First-principles data

Crystal	Symmetry	System	Method	Deformation potential constant for holes [eV]
YGeSbTe₄	P2₁/m	-	strained cells' levels (r2SCAN, without spin-orbit coupling)	5.0
CsNbWTe4	Pbcm	temperature: 600, bands: hse06, carriers: holes, doping: 19	strained cells' levels (r2SCAN, without spin-orbit coupling)	1.0
Na5SrNbP4	Cmc21	temperature: 900, bands: hse06, carriers: holes, doping: 19	strained cells' levels (r2SCAN, without spin-orbit coupling)	2.1
ZnAlSbTe	R3m	-	strained cells' levels (r2SCAN, without spin-orbit coupling)	2.9